Simulation summary

CaCu4Si3 (space group P4/mmm), Sb replacing Si (5-fold site), 1 in every 12 substituted by r2SCAN+SOC (remark: doubtful: it includes the strain energy of another functional's geometry) => substitutional energy 0.0 eV
Rh5Ti6V (space group C2/m), Cu replacing Rh (next to 4 Rh, 8 Ti and 2 V), 1 in every 15 substituted by r2SCAN => substitutional energy 1.5 eV
Ag2SiSrTe4 (space group I222), Sb replacing Si, 1 in every 4 substituted by HSE06 (remark: doubtful: it includes the strain energy of another functional's geometry) => substitutional energy 1.2 eV
AgCuAl2S4 (space group I-42m), Ge substituting for Al, 1 in 8 by PBEsol => substitutional energy 2.5 eV
Hf3Se10TiZr, Sb replacing Se (site 2 of 10) in a sheet, 1 in every 20 substituted by HSE06 (remark: doubtful: it includes the strain energy of another functional's geometry) => substitutional energy 2.8 eV
CaCo5 (space group P6/mmm), La replacing Ca, 1 in every 6 substituted by PBEsol => substitutional energy -0.6 eV
cubic strontium titanate (space group Pm-3m), Se replacing O, 1 in every 24 substituted by r2SCAN (remark: doubtful: the cell's symmetry or starting geometry may have kept it from a lower structure) => substitutional energy 6.5 eV
indium monosulfide (space group Pnnm), Rh replacing In, 1 in every 16 substituted by LDA (remark: doubtful: it includes the strain energy of another functional's geometry) => substitutional energy 0.8 eV